Calculated properties

crystal; symmetry; functional; formation energy per atom [eV per atom]
Al2AsSb; #160; DFT-PBE; -0.3